## PdHf2Te6 (R-3)
PET-OMAD-S (machine-learned potential) results
remark: doubtful: the cell and its end members may not have kept one structure
energy of mixing ΔE_mix (reference states: PdTe2 and HfTe2, both in space group P-3m1): 100.4 meV atom⁻¹